[Kwant, on bands from HSE06 with spin-orbit coupling] actinium nitride (AcN) (P6_3mc, no. 186) (remark: or less, for an indirect gap, without phonons): J_peak (forward tunnelling) = -6 log₁₀ of A/cm², reverse tunneling current at VR = 0.3 V = -6 log₁₀ of A/cm²
[Kwant, on bands from HSE06 with spin-orbit coupling] CdBeTe2 (Pna2_1, no. 33): J_peak (forward tunnelling) = -2.5 log₁₀ of A/cm², zero-bias tunneling resistance = 0.6 log₁₀ of Ω cm², reverse tunneling current at VR = 0.3 V = 0.43 log₁₀ of A/cm²
[Kwant, on bands from HSE06 with spin-orbit coupling] SrSnTeO6 (P312, no. 149) (remark: or less, for an indirect gap, without phonons): J_peak (forward tunnelling) = -6 log₁₀ of A/cm², reverse tunneling current at VR = 0.3 V = -6 log₁₀ of A/cm²
[Kwant, on bands from HSE06 with spin-orbit coupling] orthorhombic silicon diphosphide (Pbam, no. 55): J_peak (forward tunnelling) = -1.99 log₁₀ of A/cm², zero-bias tunneling resistance = -0.3 log₁₀ of Ω cm², reverse tunneling current at VR = 0.3 V = 2.4 log₁₀ of A/cm²
[Kwant, on bands from HSE06's form (at 32% exact exchange) with spin-orbit coupling] Mg2SeS (P-4m2, no. 115), donors: 5, acceptors: 5, bias: 0.3, share: 32 (remark: or less): J_peak (forward tunnelling) = -6 log₁₀ of A/cm²
[Kwant, on bands from HSE06 with spin-orbit coupling] LiCa4B3N6 (Im-3m, no. 229) (remark: or less, for an indirect gap, without phonons): J_peak (forward tunnelling) = -6 log₁₀ of A/cm², reverse tunneling current at VR = 0.3 V = -6 log₁₀ of A/cm²
[Kwant, on bands from HSE06 with spin-orbit coupling] Hg2BeTe3 (Cmc21): J_peak (forward tunnelling) = 4.2 log₁₀ of A/cm², zero-bias tunneling resistance = -5.6 log₁₀ of Ω cm², reverse tunneling current at VR = 0.3 V = 5.55 log₁₀ of A/cm²
[Kwant, on bands from HSE06 with spin-orbit coupling] Ca2SnGeN4 (Pmn2_1, no. 31): J_peak (forward tunnelling) = -3.09 log₁₀ of A/cm², zero-bias tunneling resistance = 1.3 log₁₀ of Ω cm², reverse tunneling current at VR = 0.3 V = 1.1 log₁₀ of A/cm²
[Kwant, on bands from HSE06 with spin-orbit coupling] BiSb3S6 (P2_1/m, no. 11), donors: 5, acceptors: 5, bias: 0.3 (remark: or less): J_peak (forward tunnelling) = -6 log₁₀ of A/cm²
[Kwant, on bands from HSE06 with spin-orbit coupling] Ag3Zn2SbO6 (R-3c): J_peak (forward tunnelling) = -5 log₁₀ of A/cm², zero-bias tunneling resistance = 2.9 log₁₀ of Ω cm², reverse tunneling current at VR = 0.3 V = -0.7 log₁₀ of A/cm²
[Kwant, on bands from HSE06 with spin-orbit coupling] RbCuO (I4/mmm, no. 139) (remark: or less): J_peak (forward tunnelling) = -6 log₁₀ of A/cm²
[Kwant, on bands from HSE06 with spin-orbit coupling] RbZn4P3 (P4/mmm, no. 123): J_peak (forward tunnelling) = -1.7 log₁₀ of A/cm², zero-bias tunneling resistance = -0.5 log₁₀ of Ω cm², reverse tunneling current at VR = 0.3 V = 2.27 log₁₀ of A/cm²
[Kwant, on bands from HSE06 with spin-orbit coupling] LiInGe2O6 (C2/c) (remark: or less, for an indirect gap, without phonons): J_peak (forward tunnelling) = -6 log₁₀ of A/cm², reverse tunneling current at VR = 0.3 V = -6 log₁₀ of A/cm²
[Kwant, on bands from HSE06 with spin-orbit coupling] Mg2TaN3 (Cmc21) (remark: or less, for an indirect gap, without phonons): J_peak (forward tunnelling) = -6 log₁₀ of A/cm², reverse tunneling current at VR = 0.3 V = -6 log₁₀ of A/cm²